Compound & Space group & System & Method & net magnetic moment μ [Bohr magnetons per atom] \\
\hline
Fe$_{3}$Cu$_{3}$Sb$_{2}$ & P$\bar{4}$m2 & - & DFT-PBE & 0.8 \\
Ag$_{2}$Co$_{7}$Sn$_{3}$ & P3m1 & - & DFT-PBEsol & 0.7 \\
Fe2CoNi & Cm & at 10 GPa & DFT-PBE & 1.8 \\
Ta$_{2}$Co$_{12}$P$_{7}$ & P$\bar{6}$ & - & WC & 0.1 \\